We ran G0W0@ωB97X-D3(BJ)//ωB97X-D3(BJ) on gaseous SiCl3(OtBu) (name: (tert-butoxy)trichlorosilane) (remark: not checked against measurements) and found that its negative of the energy of occupied level 17 relative to vacuum, counted from the highest, degenerate levels grouped is 22.9 eV, its negative of the energy of occupied level 18 relative to vacuum, counted from the highest, degenerate levels grouped is 25.4 eV, its negative of the energy of occupied level 19 relative to vacuum, counted from the highest, degenerate levels grouped is 25.6 eV, its negative of the energy of occupied level 20 relative to vacuum, counted from the highest, degenerate levels grouped is 26.3 eV and its negative of the energy of occupied level 21 relative to vacuum, counted from the highest, degenerate levels grouped is 31.8 eV.